1. Cu (space group Fm-3m, cubic), P–P solute pair (both atoms on Cu lattice sites), cell with 108 lattice sites, actual separation 3.71 Å, nominal site separation 3.57 Å, 4 mutual host neighbours: r2SCAN (remark: this method missed its lab check on indium's pairs in Cu and Ag) binding energy E_b (positive values indicate an attractive interaction) 0.026 eV